DFT results

Within HSE06@PBE, a two-dimensional crystal of Ga2SeS (C2/m, #12) (thickness 1 layer) is found to have a calculated energy band gap of 3.07 eV.